First-principles data

Calculations on Nb in solid solution in ZrN (zirconium mononitride) (Fm-3m) (chemical potentials bounded by the elemental phases or spontaneous vacancy formation, competing compounds not considered) with RPBE on r²SCAN geometries (remark: not checked against measurements) yield an equilibrium activation energy for diffusion by the interstitial mechanism, relative to its most stable site (Zr-rich limit) of 9.85 eV and an equilibrium activation energy for diffusion by the interstitial mechanism, relative to its most stable site (N-rich limit) of 11.82 eV.
With ωB97M-V//r²SCAN+rVV10, we obtain for the reaction Sr(NMe2)* + F* + HNMe2(g) → Sr(NMe2)2* + HF(g) at a top Sr atom (originally bonded to 7 F) on SrF$_{2}$(111) (lateral cell area of 1.29 nm²) (remark: not checked against measurements) a ΔE of ligand uptake of 2.18 eV.